First-principles data

atomic Cl on the Al-terminated θ-CuAl2(001) surface, Cl at its most stable site, 1.4 atoms/nm² by rev-vdW-DF2 => vertical offset of Cl above the highest atoms of the clean substrate 2.50 Å, Cl–Al NN distance 2.18 Å, AIM atomic charge q_Cl -0.82 e